YAl<sub>3</sub>O<sub>6</sub> (R3) (uniaxial strain ∥ [0001]: +2.25%) was studied in GGA-PBEsol, where its static permittivity equals 14.

Within GGA-PBEsol, B4P2AsSb (P-4m2) (remark: doubtful) is found to have a static permittivity of 11.

Within GGA-PBEsol, KSc<sub>2</sub>BiO<sub>6</sub> (R3) (at a pressure of 8 GPa) is found to have a static permittivity of 14.

SnSi<sub>4</sub>O<sub>9</sub> (C2) was studied in r²SCAN, where its static permittivity equals 14.